Simulation summary

Compound  Space group  Case  Method  Result  experimental value
ZrTi5AlAs2 (zirconium titanium aluminum arsenide)  Amm2  -  r2SCAN  formation energy -0.67 eV per atom  -
Pd-Al compound Pd7Al  P-1  -  r2SCAN+SOC  density of states within about 0.2 eV of the Fermi level 1.135 states/eV per atom  -
Pt-Ag-Ir compound PtAgIr6  P4/mmm  -  PET-OMat-S (machine-learned potential)  bulk modulus 276 GPa  -
Fe  Fm-3m  -  GW (G0W0 from PBE)  theoretical band gap 0.00 eV  Fe (Im-3m): band gap 0 eV (a metal, no gap)
K2CaCl4 (potassium calcium chloride)  I4/mmm  -  LDA  volume 29.3 Å³ per atom  -
ferrocene (C10H10Fe)  P21/c  at 4 GPa  HSE06+D3  theoretical smallest direct gap 4.929 eV  -
Sr2Pb3O8 (strontium lead oxide)  C2/m  -  r2SCAN  volume 16.5 Å³ per atom  -
Hf3ZrS2Se6  P3m1  -  r2SCAN+D3(BJ)  hole mass (harmonic mean over directions) 0.297 m_e  -
InGaAlN3 (indium gallium aluminum nitride)  P3m1  -  PBE0  theoretical smallest direct gap 2.627 eV  -
AuBiO2 (gold bismuth oxide)  P63/mmc  -  LDA+U  electron effective mass 0.43 electron masses  -
TlSbF4  C2  -  DSH  theoretical band gap 6.61 eV  -
HfTiGe (hafnium titanium germanide)  P-62m  -1% uniaxial strain along [11-20]  r2SCAN  density of states within about 0.2 eV of the Fermi level 0.496 states/eV per atom; energy relative to the unstrained cell 1.271 meV/atom; uniaxial stress, positive in tension -2.174 GPa  -